| compound | symmetry | theory | result |
|---|---|---|---|
| Co10GaB3 | Fm-3m | r²SCAN | average Bader charge of Co 0.10 e; average Bader charge of Ga 0.45 e; average Bader charge of B -0.50 e |
| La4In3Sn | I4/mmm | r²SCAN | average Bader charge of La 1.20 e; average Bader charge of In -1.13 e; average Bader charge of Sn -1.44 e |